Simulation summary

ZrTa5C6 (P2/m), biaxial ε_∥ = -1%, (001) plane; PET-OMAD-S (machine-learned potential); strain energy: 3.145 meV per atom; average of the two in-plane principal stresses (tension taken as positive): -4.497 GPa
Cd3HgZn2S6 (Cm), -1.2% [100] uniaxial strain; PET-OMat-S (machine-learned potential); strain energy: 0.647 meV per atom; tension-positive uniaxial stress: -0.711 GPa